Compound  Case  Method  Remark  Initial-state O 1s core-level binding energy shift relative to the O average in the defect-free film [eV]  Initial-state O 1s core-level binding energy shift relative to the same atom in the defect-free structure [eV]
amorphous InGaZnO_x (In/Ga/Zn molar ratio 4/1/1)  O atom (bonded to 1 In, 1 Ga and 2 Zn; 3.59 Å from the defect) at interstitial H (charge -1; as a hydroxyl; nearest metals Zn at 2.4 Å, In at 2.7 Å, In at 3.1 Å, Ga at 3.1 Å and Ga at 3.2 Å)  r2SCAN  not checked against measurements; a learned potential made the glass; it may ionize in a larger cell; metals trap two of the electrons, and in HSE06 such forms are almost never as stable as charge +1; includes a lasting rearrangement of the glass; without the cell's charged background, about 0.2 eV higher per unit of positive charge; with the core hole its sign may differ  0.46  0.19
a-InGaO (In:Ga = 1:5)  O atom (bonded to 2 In and 2 Ga; 3.92 Å from the defect) at interstitial H (charge -1; as H on metal; nearest metals Ga at 1.6 Å, Ga at 1.9 Å, Ga at 2.6 Å, Ga at 2.9 Å and Ga at 3.0 Å)  r2SCAN  not checked against measurements; a learned potential made the glass; usually not the lowest form at this charge; without the cell's charged background, about 0.2 eV higher per unit of positive charge; with the core hole its sign may differ  -0.17  -0.08
amorphous InGaZnO_x (In/Ga/Zn molar ratio 3/2/1)  O atom (bonded to 2 In and 1 Ga; 3.78 Å from the defect) at an O vacancy (charge 0; the missing O was bonded to 2 In, 1 Ga and 1 Zn; nearest metals In at 1.7 Å, Ga at 1.8 Å, Zn at 2.2 Å, In at 2.4 Å and In at 3.4 Å)  r2SCAN  not checked against measurements; a learned potential made the glass; with the core hole its sign may differ  -0.08  -0.04
a-GaZnO (Ga:Zn = 1:5)  O atom (bonded to 4 Zn; 3.14 Å from the defect) at an O vacancy (charge 0; the missing O was bonded to 1 Ga and 3 Zn; nearest metals Ga at 1.5 Å, Zn at 1.6 Å, Zn at 2.7 Å, Zn at 2.8 Å and Zn at 3.1 Å)  r2SCAN  not checked against measurements; a learned potential made the glass; with the core hole its sign may differ  0.50  -0.04
amorphous InGaZnO_x (In/Ga/Zn molar ratio 1/4/1)  O atom (bonded to 2 In and 1 Ga; to 2 In and 2 Ga without the defect; 2.33 Å from the defect) at an O vacancy (charge +2; the missing O was bonded to 1 In, 2 Ga and 1 Zn; nearest metals Ga at 1.9 Å, Zn at 2.2 Å, In at 2.3 Å, Ga at 2.4 Å and Ga at 3.5 Å)  r2SCAN  not checked against measurements; a learned potential made the glass; includes a lasting rearrangement of the glass; without the cell's charged background, about 0.2 eV higher per unit of positive charge; with the core hole its sign may differ  0.26  0.11
amorphous Ga-Zn oxide (Ga:Zn = 2:1)  O atom (bonded to 2 Ga and 1 Zn; 3.77 Å from the defect) at an O vacancy (charge +2; the missing O was bonded to 2 Ga and 1 Zn; nearest metals Ga at 1.9 Å, Ga at 2.0 Å, Zn at 2.0 Å, Zn at 3.2 Å and Ga at 3.3 Å)  r2SCAN  not checked against measurements; a learned potential made the glass; includes a lasting rearrangement of the glass; without the cell's charged background, about 0.2 eV higher per unit of positive charge; with the core hole its sign may differ  -0.01  -0.31
a-InZnO (In:Zn = 1:2)  O atom (bonded to 2 In and 2 Zn; 3.60 Å from the defect) at interstitial H (charge +1; as a hydroxyl; nearest metals Zn at 2.4 Å, Zn at 2.4 Å, Zn at 2.5 Å, Zn at 2.6 Å and In at 2.8 Å)  r2SCAN  not checked against measurements; a learned potential made the glass; without the cell's charged background, about 0.2 eV higher per unit of positive charge; with the core hole its sign may differ  0.14  0.11
amorphous InGaZnO_x (In/Ga/Zn molar ratio 2/1/3)  O atom (bonded to 1 In, 1 Ga and 1 Zn; 3.98 Å from the defect) at two interstitial H from a split H2 (charge 0; as one H on metal and a hydroxyl; the metals nearest to either H are Zn at 1.7 Å, Zn at 1.8 Å, Zn at 2.2 Å, In at 2.6 Å and In at 2.8 Å)  r2SCAN  not checked against measurements; a learned potential made the glass; with the core hole its sign may differ  -0.53  -0.30
amorphous In2O3  O atom (bonded to 4 In; 2.77 Å from the defect) at interstitial H (charge +1; as a hydroxyl; nearest metals In at 2.5 Å, In at 2.6 Å, In at 2.6 Å, In at 3.0 Å and In at 3.4 Å)  r2SCAN  not checked against measurements; a learned potential made the glass; without the cell's charged background, about 0.2 eV higher per unit of positive charge; with the core hole its sign may differ  -0.01  0.04
amorphous InGaZnO4 of low density (4.75 g/cm³)  O atom (bonded to 2 In, 1 Ga and 1 Zn; 2.93 Å from the defect) at an O vacancy with one H 3.0 Å away (charge -1; as H on metal; the missing O was bonded to 2 In and 1 Zn; the metals nearest to the vacant site are In at 1.4 Å, In at 2.4 Å, Zn at 2.6 Å, Ga at 3.1 Å and In at 3.7 Å)  r2SCAN  not checked against measurements; a learned potential made the glass; metals trap two of the electrons, and in HSE06 such forms are almost never as stable as charge +1; without the cell's charged background, about 0.2 eV higher per unit of positive charge; with the core hole its sign may differ  -0.18  -0.21
amorphous InGaZnO_x (In/Ga/Zn molar ratio 1/1/4)  O atom (bonded to 1 In and 2 Zn; 3.42 Å from the defect) at interstitial H (charge +1; as a hydroxyl; nearest metals Zn at 2.4 Å, Zn at 2.5 Å, Zn at 2.5 Å, Zn at 2.7 Å and In at 3.2 Å)  r2SCAN  not checked against measurements; a learned potential made the glass; without the cell's charged background, about 0.2 eV higher per unit of positive charge; with the core hole its sign may differ  -0.04  0.09
a-GaZnO (Ga:Zn = 1:2)  O atom (bonded to 1 Ga and 3 Zn; to 1 Ga and 2 Zn without the defect; 2.61 Å from the defect) at an O vacancy holding one H (charge -1; as H on metal; the missing O was bonded to 4 Zn; nearest metals Zn at 1.7 Å, Zn at 2.0 Å, Zn at 2.3 Å, Zn at 2.7 Å and Zn at 3.3 Å)  r2SCAN  not checked against measurements; a learned potential made the glass; it may ionize in a larger cell; metals trap two of the electrons, and in HSE06 such forms are almost never as stable as charge +1; includes a lasting rearrangement of the glass; without the cell's charged background, about 0.2 eV higher per unit of positive charge; with the core hole its sign may differ  0.23  0.53
amorphous InGaZnO_x (In/Ga/Zn molar ratio 5/1/6)  O atom (bonded to 1 In and 2 Zn; 3.41 Å from the defect) at an O vacancy holding one H (charge +1; as H on metal; the missing O was bonded to 2 In and 2 Zn; nearest metals Zn at 2.0 Å, In at 2.1 Å, In at 2.1 Å, Ga at 3.7 Å and Ga at 3.7 Å)  r2SCAN  not checked against measurements; a learned potential made the glass; includes a lasting rearrangement of the glass; without the cell's charged background, about 0.2 eV higher per unit of positive charge; with the core hole its sign may differ  -0.30  0.13
amorphous In-Ga oxide (In:Ga = 2:1)  O atom (bonded to 4 In; 2.93 Å from the defect) at interstitial H (charge +1; as a hydroxyl; nearest metals In at 2.6 Å, Ga at 2.6 Å, In at 2.7 Å, In at 2.8 Å and In at 3.5 Å)  r2SCAN  not checked against measurements; a learned potential made the glass; without the cell's charged background, about 0.2 eV higher per unit of positive charge; with the core hole its sign may differ  0.09  0.00
a-InGaO (In:Ga = 3:1)  O atom (bonded to 2 In and 1 Ga; 2.75 Å from the defect) at interstitial H (charge +1; as a hydroxyl; nearest metals Ga at 2.2 Å, In at 2.6 Å, In at 3.0 Å, Ga at 3.1 Å and In at 3.2 Å)  r2SCAN  not checked against measurements; a learned potential made the glass; without the cell's charged background, about 0.2 eV higher per unit of positive charge; with the core hole its sign may differ  -0.42  0.01
a-GaZnO (Ga:Zn = 1:1)  O atom (bonded to 1 Ga and 3 Zn; 3.86 Å from the defect) at an O vacancy holding one H (charge -1; as H on metal; the missing O was bonded to 2 Ga and 2 Zn; nearest metals Ga at 1.1 Å, Ga at 1.7 Å, Zn at 2.3 Å, Zn at 2.4 Å and Zn at 3.5 Å)  r2SCAN  not checked against measurements; a learned potential made the glass; metals trap two of the electrons; without the cell's charged background, about 0.2 eV higher per unit of positive charge; with the core hole its sign may differ  -0.09  0.08
amorphous In-Zn oxide (In:Zn = 1:1)  O atom (bonded to 3 In and 1 Zn; 3.42 Å from the defect) at an O vacancy with one H 4.6 Å away (charge -1; as H on metal; the missing O was bonded to 3 In and 1 Zn; the metals nearest to the vacant site are In at 1.7 Å, In at 2.3 Å, In at 2.5 Å, In at 2.5 Å and Zn at 3.5 Å)  r2SCAN  not checked against measurements; a learned potential made the glass; it may ionize in a larger cell; metals trap two of the electrons, and in HSE06 such forms are almost never as stable as charge +1; without the cell's charged background, about 0.2 eV higher per unit of positive charge; with the core hole its sign may differ  0.29  0.07
amorphous In-Zn oxide (In:Zn = 5:1)  O atom (bonded to 3 In and 1 Zn; 2.93 Å from the defect) at an O vacancy holding two H (charge +2; as one H on metal and a hydroxyl; the missing O was bonded to 2 In and 1 Zn; nearest metals Zn at 1.8 Å, In at 2.2 Å, In at 2.5 Å, In at 3.4 Å and In at 3.4 Å)  r2SCAN  not checked against measurements; a learned potential made the glass; without the cell's charged background, about 0.2 eV higher per unit of positive charge; with the core hole its sign may differ  0.62  0.27
a-GaZnO (Ga:Zn = 5:1)  O atom (bonded to 3 Ga; 2.68 Å from the defect) at an O vacancy (charge 0; the missing O was bonded to 3 Ga; nearest metals Ga at 1.3 Å, Ga at 1.4 Å, Ga at 3.0 Å, Ga at 3.2 Å and Ga at 3.5 Å)  r2SCAN  not checked against measurements; a learned potential made the glass; includes a lasting rearrangement of the glass; with the core hole its sign may differ  0.23  -0.32
a-InZnO (In:Zn = 2:1)  O atom (bonded to 3 In and 1 Zn; 3.87 Å from the defect) at interstitial H (charge -1; as a hydroxyl; nearest metals In at 2.4 Å, In at 2.7 Å, In at 2.7 Å, In at 2.8 Å and Zn at 2.8 Å)  r2SCAN  not checked against measurements; a learned potential made the glass; the structure isn't a minimum in HSE06; it may ionize in a larger cell; metals trap two of the electrons, and in HSE06 such forms are almost never as stable as charge +1; without the cell's charged background, about 0.2 eV higher per unit of positive charge; with the core hole its sign may differ  0.38  0.03
a-InZnO (In:Zn = 1:5)  O atom (bonded to 4 Zn; 2.73 Å from the defect) at interstitial H (charge -1; as H on metal; nearest metals Zn at 1.7 Å, Zn at 1.7 Å, Zn at 2.1 Å, Zn at 2.6 Å and In at 3.1 Å)  r2SCAN  not checked against measurements; a learned potential made the glass; usually not the lowest form at this charge; without the cell's charged background, about 0.2 eV higher per unit of positive charge; with the core hole its sign may differ  0.28  -0.14
amorphous InGaZnO_x (In/Ga/Zn molar ratio 3/1/2)  O atom (bonded to 1 In, 1 Ga and 2 Zn; 2.52 Å from the defect) at an O vacancy (charge +2; the missing O was bonded to 2 In and 1 Zn; nearest metals Zn at 2.2 Å, In at 2.6 Å, In at 2.6 Å, Zn at 2.9 Å and In at 3.1 Å)  r2SCAN  not checked against measurements; a learned potential made the glass; without the cell's charged background, about 0.2 eV higher per unit of positive charge; with the core hole its sign may differ  0.41  0.31
amorphous InGaZnO_x (In/Ga/Zn molar ratio 2/3/1)  O atom (bonded to 3 In and 1 Zn; 3.40 Å from the defect) at interstitial H (charge +1; as a hydroxyl; nearest metals Ga at 2.4 Å, Ga at 2.5 Å, Ga at 2.6 Å, In at 2.8 Å and Zn at 2.8 Å)  r2SCAN  not checked against measurements; a learned potential made the glass; without the cell's charged background, about 0.2 eV higher per unit of positive charge; with the core hole its sign may differ  0.62  0.12
amorphous InGaZnO_x (In/Ga/Zn molar ratio 10/1/1)  O atom (bonded to 3 In; 2.96 Å from the defect) at an O vacancy holding one H (charge -1; as H on metal; the missing O was bonded to 4 In; nearest metals In at 2.0 Å, In at 2.0 Å, In at 2.5 Å, In at 2.5 Å and Zn at 3.4 Å)  r2SCAN  not checked against measurements; a learned potential made the glass; it may ionize in a larger cell; metals trap two of the electrons, and in HSE06 such forms are almost never as stable as charge +1; without the cell's charged background, about 0.2 eV higher per unit of positive charge; with the core hole its sign may differ  -0.35  -0.37
amorphous InGaZnO_x (In/Ga/Zn molar ratio 1/1/2)  O atom (neighbours Zn at 1.92 Å (which has 4 O), Zn at 1.96 Å (3 O), Zn at 1.98 Å (3 O), In at 2.20 Å (5 O); 2.82 Å from the defect) at an O vacancy holding two H (charge 0; as two H on metals; the missing O was bonded to 1 Ga and 2 Zn; nearest metals Ga at 1.9 Å, Zn at 1.9 Å, Zn at 2.1 Å, Zn at 3.1 Å and Ga at 3.3 Å)  r2SCAN  not checked against measurements; a learned potential made the glass; with the core hole its sign may differ  0.23  0.30
amorphous InGaZnO_x (In/Ga/Zn molar ratio 2/1/2)  O atom (bonded to 3 In and 1 Ga; 2.88 Å from the defect) at interstitial H (charge -1; as a hydroxyl; nearest metals In at 2.6 Å, Zn at 2.6 Å, Zn at 2.6 Å, In at 2.7 Å and In at 2.8 Å)  r2SCAN  not checked against measurements; a learned potential made the glass; it may ionize in a larger cell; metals trap two of the electrons, and in HSE06 such forms are almost never as stable as charge +1; without the cell's charged background, about 0.2 eV higher per unit of positive charge; with the core hole its sign may differ  0.41  -0.32
amorphous In-Ga-Zn oxide (In:Ga:Zn = 3:1:1)  O atom (bonded to 2 In and 1 Ga; 3.82 Å from the defect) at interstitial H (charge -1; as a hydroxyl; nearest metals Zn at 2.3 Å, In at 2.5 Å, Zn at 2.5 Å, In at 2.7 Å and In at 3.0 Å)  r2SCAN  not checked against measurements; a learned potential made the glass; metals trap two of the electrons, and in HSE06 such forms are almost never as stable as charge +1; without the cell's charged background, about 0.2 eV higher per unit of positive charge; with the core hole its sign may differ  -0.61  -0.16
amorphous In-Ga oxide (In:Ga = 1:2)  O atom (bonded to 1 In and 2 Ga; 2.90 Å from the defect) (the higher in shift of 2 such) at an O vacancy holding two H (charge 0; as two H on metals; the missing O was bonded to 2 In and 1 Ga; nearest metals Ga at 1.9 Å, Ga at 2.7 Å, In at 2.9 Å, Ga at 3.2 Å and In at 3.3 Å)  r2SCAN  not checked against measurements; a learned potential made the glass; with the core hole its sign may differ  0.23  -0.10